When MgZnSc4N4F4 [F-43m] is calculated with DFT (PBEsol) (remark: doubtful: it includes the strain energy of another functional's geometry), the mixing enthalpy with respect to F-43m MgSc2N2F2 and F-43m ZnSc2N2F2 is -62.37 meV per atom.